At the r2SCAN level, a (110) film of La-Zr-Pd compound LaZrPd2 (≈7-Å-thick layer with the outermost La substituted by Lu, indices in the ordered crystal's lattice basis) (remark: doubtful) shows a density of states within about 0.2 eV of the Fermi level of 0.727 states/eV per atom.
According to PBEsol, La substituting for Ti in TiGaF5 (C2/c) (1 in 4) has a substitution energy of -2.63 eV.
At the PBEsol level, Mo2ZrSiC4 (P3m1) shows a lowest optical phonon at the zone centre (negative if imaginary) of 83.32 cm⁻¹.
At the r²SCAN+rVV10 level, P substituting for N in Fe3PtN (R-3m) (1 in 7) shows a density of states within about 0.4 eV of the Fermi level of 0.638 states/eV per atom, a spin polarisation near the Fermi level of -69.77 %, a net spin moment of the cell of 61.01 μB and a largest spin moment on one atom of 2.787 μB.
According to HISS, the Pt-Pd-Ga compound Pt3Pd2Ga (C2/m) has a density of states within about 0.4 eV of the Fermi level of 0.641 states/eV per atom.
At the MACE-MPA-0 (machine-learned potential) level, a (10-10) slab of V-Mo-Cr compound V3Mo2Cr4 (P-3m1) (3.6 Å slab) shows a surface energy of 2.90 J/m².
At the HSE06 level, ordered Rb0.5Na0.5MgBi (P4mm) shows a computed widest gap near the Fermi level of 0.649 eV and a computed gap between filled and empty levels of 0.649 eV.
At the r2SCAN level, Sn substituting for Ga in Y2Zn4GaAl3 (P-4m2) (1 in 4) shows a substitution energy of 0.53 eV.
According to MACE-MPA-0 (machine-learned potential), the ordered Mg0.25Cd0.75S0.5Se0.5 (11-20) surface (R3m) (10.5 Å slab) has a surface energy of 0.31 J/m².
According to HSE06, a (11-20) slab of Pt-Cu-Al compound PtCuAl (P-3m1) (4.2 Å slab) has a work function of 4.71 eV.
According to HSEsol+SOC, a (110) film of Sc3BC3 (≈12-Å-thick layer with the outermost Sc substituted by Hf, indices in the ordered crystal's lattice basis) has a work function of 3.63 eV.
At the OFR2 level, the Nb_{Al} defect in orthorhombic silver aluminate (1 out of 8) shows a computed widest gap near the Fermi level of 0.871 eV and a computed gap between filled and empty levels of 0.871 eV. In the lab, undoped AgAlO2 (orthorhombic β, Pna21) shows a band gap of 2.95 eV.
At the PBEsol level, the Eu2O2S (10-11) surface (P-3m1) (8.9 Å slab) shows a mean distance to the nearest neighbour of 2.316 Å, a distance between the film's outermost nuclei of 7.731 Å and a shortest distance between two atoms of 2.123 Å.
At the LDA level, the Ru_{Si} defect in FeSi2 (iron disilicide) (P4/mmm) (1 out of 16) (remark: doubtful: it includes the strain energy of another functional's geometry) shows a substitution energy of 1.31 eV.
At the r2SCAN level, the neutral Hf_{Au} defect in Hf-Pd-Au compound HfPd2Au (P4/mmm) (32 atoms/cell) shows a mean outward shift of the defect site's first shell of neighbours of 0.011 Å and a largest shift of a host atom of 0.147 Å.
According to HSE06, Mn substituting for Fe in RbFe2Te3 (C2221) (1 in 8) has a net spin moment of the cell of 1 μB and a largest spin moment on one atom of 4.364 μB.
According to OFR2, the neutral Sc_{Hf} defect in magnesium scandium hafnium oxide (MgSc2HfO6) (R3) (40 atoms/cell) has a net spin moment of the cell of 0.999 μB and a largest spin moment on one atom of 0.126 μB.
According to PBEsol, the neutral In_{Pd} defect in Y-Rh-Pd-In compound Y2Rh3PdIn2 (P3m1) (32 atoms/cell) has a density of states within about 0.4 eV of the Fermi level of 0.594 states/eV per atom.
According to LDA, the neutral N_{P} defect in V4CP2N (P-3m1) (32 atoms/cell) has a density of states within about 0.4 eV of the Fermi level of 0.633 states/eV per atom.
According to r2SCAN, strontium iron rhodium phosphide (SrFeRhP2) (I-4m2) has a bulk modulus of 98 GPa.
At the MACE-MPA-0 (machine-learned potential) level, the Bi_{Nb} defect in C15 Co2Nb (1 out of 8) shows a substitution energy of 1.46 eV.
At the HSE06 level, the neutral Va_{S} defect (site 1 of 8) in tungsten molybdenum tin sulfide (WMo2SnS8) (P3m1) (36 atoms/cell) (remark: doubtful: the cells may differ in a second way, such as a distortion that only some of them made, so their differences needn't come from the stated change) shows a density of states within about 0.4 eV of the Fermi level of 0.021 states/eV per atom.
According to PBEsol+DMFT, the Re_{Pt} defect in L12 Ni3Pt (Pm-3m) (1 out of 8) has a largest lasting moment of a d shell in the paramagnet of 0.294 μB and a largest instantaneous moment of a d shell of 1.057 μB.
According to PBEsol, manganese cobalt silicide (Mn3CoSi) (P213) has a volume of 10.6 Å³ per atom.
According to PBEsol, the neutral Va_{Al} defect (site 5 of 5) in Al5In2P3Sb4 (Cm) (42 atoms/cell) (remark: doubtful) has a net spin moment of the cell of 0.333 μB and a largest spin moment on one atom of 0.044 μB.
According to HSE06, the Tl_{In} defect in Ca-Au-In-Ga compound Ca2Au3InGa4 (P-4m2) (1 out of 4) has a substitution energy of 0.58 eV.
At the HISS level, the Y-Au-Ga compound YAu3Ga2 (P-1) shows a density of states within about 0.4 eV of the Fermi level of 0.270 states/eV per atom.
At the r²SCAN+D3(BJ)-ATM level, the Ta-Sn compound TaSn2 (P3112) shows a density of states within about 0.4 eV of the Fermi level of 0.400 states/eV per atom.
At the PBEsol level, the epsilon-iron monosilicide (001) surface (P213) (6.6 Å slab) (remark: doubtful) shows a work function of 4.57 eV.
At the r²SCAN+SOC level, the (010) surface of ZrMo3C2N2 (C2/m) (4.4 Å film) shows a work function of 4.27 eV.
At the r2SCAN level, a neutral O vacancy (site 1 of 3) in Sr2CuP2O8 (C2/m) (26-atom cell) (remark: not the ground state) shows a mean outward shift of the defect site's first shell of neighbours of -0.133 Å and a largest shift of a host atom of 0.133 Å.
At the mBEEF level, the C_{B} defect in tetragonal diiron boride (1 out of 8) shows a density of states within about 0.4 eV of the Fermi level of 0.471 states/eV per atom, a spin polarisation near the Fermi level of -43.70 %, a net spin moment of the cell of 36.67 μB and a largest spin moment on one atom of 2.453 μB.